{"formula": "BaSrCa2Si2", "sg": "#31", "xc": "HSE06", "ρ_calc [g/cm^3]": 3.144, "average distance from each atom to its closest neighbor [angstrom]": 3.163, "unit cell dimension a [angstrom]": 5.000, "cell length b [angstrom]": 8.321, "lattice constant c [angstrom]": 9.172, "⟨dNN⟩ (Si site, 9-fold coordination) [angstrom]": 3.342}